First-principles data

Within rMS-RPBEl, potassium-site cesium (CsK) (12-fold site) in K8Na3Tl13 (R-3m, No. 166) (1 in every 8 substituted) is found to have a DOS within ~0.4 eV of EF of 0.449 states/eV per atom.

Within r²SCAN, a neutral cobalt vacancy (VCo) in BaFeCoP2 (I-4m2, No. 119) (25 atoms/cell) is found to have a DOS within ~0.4 eV of EF of 0.470 states/eV per atom.

A neutral P vacancy (next to 3 Pt) in La2PtPdP2 (P-6m2) (24-atom cell) was studied in r2SCAN+SOC, where its DOS within ~0.4 eV of EF equals 0.371 states/eV per atom.

Within r²SCAN, Hf substituting for Nb (3-fold site) in Nb3GaC2 (P63/mmc) (1 in 24) is found to have a DOS within ~0.4 eV of EF of 0.304 states/eV per atom.

Neutral interstitial boron (B_i) in WMo2C3 (P-62m, No. 189) (36 atoms/cell) was studied in r2SCAN+SOC, where its DOS within ~0.4 eV of EF equals 0.152 states/eV per atom.

Within PBEsol, a neutral cobalt vacancy (VCo) in CoCuSn2 (P-6m2, No. 187) (32 atoms/cell) is found to have a DOS within ~0.4 eV of EF of 0.679 states/eV per atom.

TiPdNi2Ge2 (P4mm, No. 99) was studied in HSE06, where its DOS within ~0.4 eV of EF equals 0.375 states/eV per atom, its electron spin polarization in an energy window around EF equals -9.61 % and its highest spin magnetic moment among all atomic sites equals 0.726 μ_B.

Within r2SCAN+SOC, famatinite Cu3SbS4 (I-42m) is found to have a DOS within ~0.4 eV of EF of 0.240 states/eV per atom.

Zinc-site aluminum (AlZn) in La2PdZn (P21/m, No. 11) (1 in every 8 substituted) was studied in r²SCAN, where its DOS within ~0.4 eV of EF equals 0.916 states/eV per atom.

Within r2SCAN+rVV10+SOC, P substituting for As (5-fold site) in HfZrGe2As2 (P4mm) (1 in 8) is found to have a DOS within ~0.4 eV of EF of 0.303 states/eV per atom.

Within HLE17, oxygen-site carbon (CO) in RuO2 (ruthenium oxide) (Pa-3, No. 205) (1 in every 16 substituted) is found to have a DOS within ~0.4 eV of EF of 0.575 states/eV per atom.

Within r²SCAN, a neutral tellurium vacancy (VTe) in Y8CTe3S3 (R-3m, No. 166) (30 atoms/cell) is found to have a DOS within ~0.4 eV of EF of 0.458 states/eV per atom.

Strontium-site calcium (CaSr) (12-fold site) in Sr9In3O2 (P-3m1, No. 164) (1 in every 18 substituted) was studied in HISS, where its DOS within ~0.4 eV of EF equals 0.558 states/eV per atom.

Within PBEsol, YCu2As2 (P-3m1, No. 164) is found to have a DOS within ~0.4 eV of EF of 0.433 states/eV per atom.

PdNi7GeSi7 (Pm, No. 6) was studied in r²SCAN, where its DOS within ~0.4 eV of EF equals 0.277 states/eV per atom.

Within vdW-DF-cx, Pt4Au (C2/m, No. 12) is found to have a DOS within ~0.4 eV of EF of 1.275 states/eV per atom.

Within PBEsol, iridium-site manganese (MnIr) in Mg4IrPtSn2 (P-6m2, No. 187) (1 in every 4 substituted) is found to have a DOS within ~0.4 eV of EF of 0.323 states/eV per atom, an electron spin polarization in an energy window around EF of -28.59 % and a highest spin magnetic moment among all atomic sites of 2.530 μ_B.

Neutral interstitial hydrogen (H_i) in TaNb7N5 (Amm2, No. 38) (26 atoms/cell) was studied in HSE06, where its DOS within ~0.4 eV of EF equals 0.435 states/eV per atom.

Within r²SCAN, neutral interstitial gold (Au_i) in Zr4AuGa (P4/mcc, No. 124) (24 atoms/cell) is found to have a DOS within ~0.4 eV of EF of 0.957 states/eV per atom.

Within HISS, Fe8Co2Si (C2/m, No. 12) is found to have a DOS within ~0.4 eV of EF of 0.261 states/eV per atom, an electron spin polarization in an energy window around EF of -24.42 % and a highest spin magnetic moment among all atomic sites of 3.078 μ_B.

Within HSE06, Sc2HfRu3 (P4/mmm) is found to have a DOS within ~0.4 eV of EF of 0.441 states/eV per atom.

Within r²SCAN, D019 MoCo3 (P63/mmc, No. 194) is found to have a DOS within ~0.4 eV of EF of 0.711 states/eV per atom, an electron spin polarization in an energy window around EF of 1.07 % and a highest spin magnetic moment among all atomic sites of 0.825 μ_B.

A neutral H interstitial in Sr3Ir4Sn4 (I-42m) (33-atom cell) was studied in r2SCAN+SOC, where its DOS within ~0.4 eV of EF equals 0.422 states/eV per atom.

Neutral interstitial hydrogen (H_i) in TaNb2Mo5 (I4/mmm, No. 139) (32 atoms/cell) was studied in r2SCAN+D3(BJ)-ATM, where its DOS within ~0.4 eV of EF equals 0.509 states/eV per atom.